Calculations on Rh on Ca's site in CaF2 (space group Fm-3m) (with the pure elements as reservoirs) with rev-vdW-DF2 with HSE06 band edges (remark: not checked against measurements) yield a formation energy for EF in the middle of the band gap of 9.39 eV and a ground-state defect charge for EF − EV = Eg/2 of 0.00 e.
Calculations on the Cr_{Mg} defect in ordered Mg0.125Zn0.875Se (space group #216) (ordered alloy, chemical potentials referenced to the elemental phases) with r2SCAN with HSE06 band edges (remark: not checked against measurements) yield a formation energy for EF in the middle of the band gap of 2.25 eV and a ground-state defect charge for EF − EV = Eg/2 of 0.00 e.